Within r2SCAN+rVV10//rev-vdW-DF2, the splitting of Rh(acac)2 adsorbed on Rh(111) into surface-bound Rh(CH$_3$C(O)CHC(CH$_2$)O)(acac) and one H adatom (acac: acetylacetonate) (remark: this method puts whole depositions too far uphill; the slab's lower magnetic state isn't used) is found to have a reaction energy at infinite separation of the adsorbed species of -0.53 eV.
Within optB88-vdW//rev-vdW-DF2, dissociation of adsorbed AlBrI$_2$ into adsorbed AlBrI and an adsorbed I atom on Al-terminated γ-TiAl(110) (remark: this method puts whole depositions too far uphill) is found to have a reaction energy at infinite separation of the adsorbed species of -0.04 eV.
Within rev-vdW-DF2//r2SCAN+rVV10, the reaction O-Zr(NMe2)3* + H → O-Zr(NMe2)2* + HNMe2 (ligand's removal by a hydrogen atom; following O-H* + Zr(NMe2)4 → O-Zr(NMe2)3* + HNMe2; the grafted Zr is bonded to one O and one OH of the surface) on α-cristobalite SiO2(101) with 4.9 single silanols per nm² (1.63 nm² cell) (remark: not checked against measurements; other bonds change too) is found to have a ΔE$_{rxn}$ from the separated reactants to the separated products of -0.93 eV, a product-complex energy relative to the separated reactants (products adsorbed, not yet desorbed) of -1.57 eV and an energy cost of desorbing the gaseous product from the surface of 0.63 eV.
Within rev-vdW-DF2, the loss of one H atom from adsorbed CHCHCHCHCH to the W(110) surface, leaving CHCHCHCHC* and H* (remark: not checked against measurements) is found to have a reaction energy at infinite separation of the adsorbed species of -0.57 eV.
Within rev-vdW-DF2, the reaction Ru(tmm)* + O* → Ru* + CH2C(CH2)CH2O* on Ru(10-11) (tmm: trimethylenemethane) (remark: this method puts whole depositions too far uphill) is found to have a reaction energy at infinite separation of the adsorbed species of 1.00 eV.
Within rev-vdW-DF2//r2SCAN+rVV10, the reaction Mo(CO)6 → Mo(CO)5* + CO* at a full inhibitor layer of (dimethylamino)trimethylsilane (bound by SiMe3(NMe2) → SiC5H14N* + ½ H2; 2.0 per nm²) on Mo(110) (clean surface) (1.54 nm² supercell) (remark: not checked against measurements; the inhibitors move aside, over an unknown barrier) is found to have a reaction energy from the separated reactants to the adsorbed products of -3.47 eV.
the reaction Ru(C6H6)* → Ru(cyclo[CCHCHCHCHCH])* + H* on Ru/Si-terminated CsCl-type RuSi(110) was studied in rev-vdW-DF2 (remark: this method puts whole depositions too far uphill), where its reaction energy at infinite separation of the adsorbed species equals 1.34 eV.
CHNH$_2$* → CNH$_2$* + H* on the Si/Ti-terminated C54-TiSi$_2$(131) surface (lattice parameters a < b < c) was studied in RPBE//rev-vdW-DF2 (remark: not checked against measurements), where its reaction energy at infinite separation of the adsorbed species equals 0.25 eV.
Within RPBE//rev-vdW-DF2, the reaction SiHF2* → SiHF* + F* on Mo/Si-terminated tetragonal MoSi2(110) (remark: not checked against measurements) is found to have a reaction energy at infinite separation of the adsorbed species of 0.37 eV.
Within rev-vdW-DF2, the reaction Ti(CH3CH(CH3)O)3(CH3C(CH3)O)* → Ti(CH3CH(CH3)O)3* + CH3C(CH3)O* on N/Ti-terminated TiN(100) (remark: this method puts whole depositions too far uphill) is found to have a reaction energy at infinite separation of the adsorbed species of 1.23 eV.
Within RPBE//rev-vdW-DF2, Ir(CH$_2$CHCH$_2$)(CH$_2$CHCH)(a) → Ir(CH$_2$CHCH$_2$)(a) + CH$_2$CHCH(a) on the iridium (111) surface (remark: this method puts whole depositions too far uphill) is found to have a reaction energy at infinite separation of the adsorbed species of -0.21 eV.
Within r2SCAN+rVV10//rev-vdW-DF2, the elementary step SiH$_3$F* + * → SiH$_2$F* + H* on NiSi$_2$(111) with Si termination (remark: not checked against measurements) is found to have a reaction energy at infinite separation of the adsorbed species of -0.90 eV.